Calculated properties

RPBE//r²SCAN+rVV10 gives the reaction Al* + 3 F* + 2 Hacac(g) → Al vacancy + AlF(acac)2(g) + 2 HF(g) at a top Al atom (originally bonded to 6 F) on α-AlF₃(011̄2), six-coordinated site (1.92 nm² cell) (remark: r2SCAN+rVV10 missed its lab check on which materials etch) an overall reaction energy, normalized per atom removed of 2.80 eV.
r²SCAN+rVV10 gives the etch reaction FeF3(s) + HBr(g) → FeF2Br(g) + HF(g) of FeF₃(s) (space group R-3c) an overall reaction energy, normalized per atom removed of 2.53 eV.
RPBE//r²SCAN+rVV10 predicts that the reaction Ga* + 3 F* + 3 HBr(g) → GaBr3(g) + 3 HF(g) at the added Ga atom (originally bonded to 6 F) on GaF3(01-12) with one added GaF3 unit (2.01 nm² cell) (remark: r2SCAN+rVV10 missed its lab check on which materials etch) has an overall reaction energy, normalized per atom removed of -0.56 eV.
HSE06-D3(BJ)//r²SCAN+rVV10 predicts that the etch reaction NiF2(s) + H2(g) → NiHF(g) + HF(g) of NiF₂(s) (space group P42/mnm) (remark: only r2SCAN+rVV10 has a lab check's verdict; a structure isn't fully relaxed) has an overall reaction energy, normalized per atom removed of 4.05 eV.
r²SCAN+rVV10 predicts that the reaction Hf* + 4 F* + 3 Sn(acac)2(g) → Hf vacancy + HfF(acac)3(g) + 3 SnF(acac)(g) at a top Hf atom (originally bonded to 6 F) on amorphous form of HfOF₂ (1.39 nm² cell) (remark: this method missed its lab check on which materials etch; one site of one small amorphous model) has an overall reaction energy, normalized per atom removed of 1.95 eV.
RPBE//r²SCAN+rVV10 predicts that the etch reaction ZnF2(s) + PEt3(g) → ZnF2(PEt3)(g) of ZnF₂(s) (space group P42/mnm) (remark: only r2SCAN+rVV10 has a lab check's verdict) has an overall reaction energy, normalized per atom removed of 0.45 eV.
HSE06-D3(BJ)//r²SCAN+rVV10 gives the reaction Ti* + 4 F* + HCOOH(g) → Ti vacancy + TiF3(HCOO)(g) + HF(g) at a top Ti atom (originally bonded to 4 O and 2 F) on fluorinated anatase TiO2(101), with 10.3 F per nm² (1.16 nm² cell) (remark: r2SCAN+rVV10 missed its lab check on which materials etch) an overall reaction energy, normalized per atom removed of 4.07 eV.
RPBE//r²SCAN+rVV10 gives the etch reaction MgO(s) + 2 iPrOH(g) → Mg(OiPr)2(g) + H2O(g) of bulk MgO (space group Fm-3m) (remark: only r2SCAN+rVV10 has a lab check's verdict) an overall reaction energy, normalized per atom removed of 2.37 eV.
HSE06-D3(BJ)//r²SCAN+rVV10 predicts that the reaction Hf* + 4 F* + 3 HCOOH(g) → Hf vacancy + HfF(HCOO)3(g) + 3 HF(g) at a top Hf atom (originally bonded to 6 F; already out on the surface, 6.3 Å from its lattice site) on surface-fluorinated monoclinic HfO₂(1̄11) (F coverage: 18.3 atoms/nm²) (in a rebuilt form of the surface, 1.31 nm² cell) (remark: r2SCAN+rVV10 missed its lab check on which materials etch; the surface has many rebuilt forms, and lower ones may exist; the surface is metastable, as it has a lower form) has an overall reaction energy, normalized per atom removed of 2.94 eV.
ωB97M-V//r²SCAN+rVV10 gives the reaction Hf* + 4 F* + 3 HCl(g) → Hf vacancy + HfFCl3(g) + 3 HF(g) at a top Hf atom (originally bonded to 6 F) on HfF4(-111) (1.78 nm² cell) (remark: r2SCAN+rVV10 missed its lab check on which materials etch) an overall reaction energy, normalized per atom removed of 3.51 eV.
RPBE//r²SCAN+rVV10 predicts that the reaction Sr* + 2 F* + Hdmae(g) → Sr vacancy + SrF(dmae)(g) + HF(g) (dmae = 2-dimethylaminoethoxide) at a top Sr atom (originally bonded to 7 F) on SrF₂(111) facet (1.29 nm² cell) (remark: r2SCAN+rVV10 missed its lab check on which materials etch) has an overall reaction energy, normalized per atom removed of 5.56 eV.
rev-vdW-DF2//r²SCAN+rVV10 gives the reaction Ag* + Cl* + HCOOH(g) → Ag vacancy + Ag(HCOO)(g) + HCl(g) at a top Ag atom (originally bonded to 4 Cl) on AgCl(100) facet (1.81 nm² cell) (remark: r2SCAN+rVV10 missed its lab check on which materials etch; the whole slab distorted, so it may not be the real surface) an overall reaction energy, normalized per atom removed of 2.95 eV.
ωB97M-V//r²SCAN+rVV10 gives the reaction Ca* + 2 F* + 2 Ga(NMe2)3(g) → Ca vacancy + Ca(NMe2)2(g) + 2 GaF(NMe2)2(g) at a top Ca atom (originally bonded to 7 F) on CaF₂(111) facet (1.52 nm² cell) (remark: r2SCAN+rVV10 missed its lab check on which materials etch) an overall reaction energy, normalized per atom removed of 8.64 eV.
ωB97M-V//r²SCAN+rVV10 gives the reaction Mg* + 2 F* + Zn(C2H5)2(g) → Mg vacancy + MgF(C2H5)(g) + ZnF(C2H5)(g) at a top Mg atom (originally bonded to 5 F) on MgF2(110) (1.58 nm² cell) (remark: r2SCAN+rVV10 missed its lab check on which materials etch) an overall reaction energy, normalized per atom removed of 6.82 eV.
r²SCAN+rVV10 gives the reaction In* + 3 F* + 3 Htfac(g) → In vacancy + In(tfac)3(g) + 3 HF(g) (tfac = trifluoroacetylacetonate) at a top In atom (originally bonded to 6 F) on InF3(01-12) (1.17 nm² cell) (remark: this method missed its lab check on which materials etch) an overall reaction energy, normalized per atom removed of 3.24 eV.
RPBE//r²SCAN+rVV10 gives the reaction Y* + 3 F* + 2 HCl(g) → YFCl2(g) + 2 HF(g) at the added Y atom (originally bonded to 6 F) on YF₃(010) with a single YF₃ unit added (1.66 nm² cell) (remark: r2SCAN+rVV10 missed its lab check on which materials etch) an overall reaction energy, normalized per atom removed of 2.06 eV.
HSE06-D3(BJ)//r²SCAN+rVV10 gives the reaction Sn* + 4 F* + 2 HBr(g) → Sn vacancy + SnF2Br2(g) + 2 HF(g) at a top Sn atom (originally bonded to 6 F) on SnF₄(001) facet (1.65 nm² cell) (remark: r2SCAN+rVV10 missed its lab check on which materials etch) an overall reaction energy, normalized per atom removed of 2.68 eV.
HSE06-D3(BJ)//r²SCAN+rVV10 gives the etch reaction LaF3(s) + 3 H2O(g) → La(OH)3(g) + 3 HF(g) of LaF₃(s) (space group P-3c1) (remark: only r2SCAN+rVV10 has a lab check's verdict) an overall reaction energy, normalized per atom removed of 6.50 eV.
HSE06-D3(BJ)//r²SCAN+rVV10 predicts that the reaction Hf* + 4 F* + 4 C2H6(g) → Hf vacancy + Hf(C2H5)4(g) + 4 HF(g) at a top Hf atom (originally bonded to 6 F) on amorphous HfF4 (1.39 nm² cell) (remark: r2SCAN+rVV10 missed its lab check on which materials etch; one site of one small amorphous model) has an overall reaction energy, normalized per atom removed of 12.41 eV.
ωB97M-V//r²SCAN+rVV10 predicts that the etch reaction 1/2 La2O3(s) + 3 HCl(g) + PMe3(g) → LaCl3(PMe3)(g) + 1.5 H2O(g) of La₂O₃(s) (space group P-3m1) (remark: only r2SCAN+rVV10 has a lab check's verdict) has an overall reaction energy, normalized per atom removed of -0.58 eV.
r²SCAN+rVV10 gives the reaction Y* + 3 F* + 3 H2(g) → Y vacancy + YH3(g) + 3 HF(g) at a top Y atom (originally bonded to 3 O and 3 F) on fluorinated (111) facet of bixbyite Y₂O₃ carrying 3.1 F per square nanometre (1.94 nm² cell) (remark: this method missed its lab check on which materials etch) an overall reaction energy, normalized per atom removed of 16.21 eV.
HSE06-D3(BJ)//r²SCAN+rVV10 predicts that the reaction Pb* + 2 F* + Ga(NMe2)3(g) → Pb vacancy + PbF(NMe2)(g) + GaF(NMe2)2(g) at a top Pb atom (originally bonded to 7 F) on (111) face of β-PbF₂ (1.35 nm² cell) (remark: r2SCAN+rVV10 missed its lab check on which materials etch; may include a rearrangement of the surface; the vacancy's form may be peculiar to r2SCAN+rVV10) has an overall reaction energy, normalized per atom removed of 3.18 eV.
rev-vdW-DF2//r²SCAN+rVV10 predicts that the reaction La* + 3 Cl* + 2 H2(g) → La vacancy + LaH2Cl(g) + 2 HCl(g) at a top La atom (originally bonded to 8 Cl) on LaCl₃(101̄0) facet (1.96 nm² cell) (remark: r2SCAN+rVV10 missed its lab check on which materials etch) has an overall reaction energy, normalized per atom removed of 9.37 eV.
rev-vdW-DF2//r²SCAN+rVV10 predicts that the etch reaction ScF3(s) + 2 CH3SH(g) → ScF(SCH3)2(g) + 2 HF(g) of bulk ScF3 (space group Pm-3m) (remark: only r2SCAN+rVV10 has a lab check's verdict) has an overall reaction energy, normalized per atom removed of 5.13 eV.
rev-vdW-DF2//r²SCAN+rVV10 gives the etch reaction MgCl2(s) + 2 Hacnac(g) → Mg(acnac)2(g) + 2 HCl(g) (acnac = 4-iminopent-2-en-2-olate) of bulk MgCl2 (space group R-3m) (remark: only r2SCAN+rVV10 has a lab check's verdict) an overall reaction energy, normalized per atom removed of 1.94 eV.
RPBE//r²SCAN+rVV10 gives the reaction Co* + 2 F* + 2 HCl(g) → Co vacancy + CoCl2(g) + 2 HF(g) at a top Co atom (originally bonded to 5 F) on CoF₂(110) facet (1.25 nm² cell) (remark: r2SCAN+rVV10 missed its lab check on which materials etch; its electronic state is in doubt) an overall reaction energy, normalized per atom removed of 0.98 eV.
HSE06-D3(BJ)//r²SCAN+rVV10 predicts that the reaction Ni* + 2 HCl(g) + CO(g) → Ni vacancy holding 2 H + NiCl2(CO)(g) at a top Ni atom (originally bonded to 5 O) on clean NiO(100) slab (1.38 nm² cell) (remark: not checked against measurements; another spin state is close in energy) has an overall reaction energy, normalized per atom removed of 0.15 eV.
RPBE//r²SCAN+rVV10 predicts that the reaction Zr* + 4 F* + 3 Hdmae(g) → ZrF(dmae)3(g) + 3 HF(g) (dmae = 2-dimethylaminoethoxide) at the added Zr atom (originally bonded to 6 F) on β-ZrF₄(100) + 1 ZrF₄ unit (1.54 nm² cell) (remark: r2SCAN+rVV10 missed its lab check on which materials etch) has an overall reaction energy, normalized per atom removed of 1.59 eV.
HSE06-D3(BJ)//r²SCAN+rVV10 gives the etch reaction BaF2(s) + 2 HCOOH(g) → Ba(HCOO)2(g) + 2 HF(g) of BaF₂(s) (space group Fm-3m) (remark: only r2SCAN+rVV10 has a lab check's verdict) an overall reaction energy, normalized per atom removed of 3.58 eV.
r²SCAN+rVV10 predicts that the reaction Ni* + 2 Cl* + CH3OH(g) → NiCl(OCH3)(g) + HCl(g) at the added Ni atom (originally bonded to 4 Cl) on NiCl₂(101̄4) with a single NiCl₂ unit added (1.44 nm² cell) (remark: this method missed its lab check on which materials etch) has an overall reaction energy, normalized per atom removed of 2.09 eV.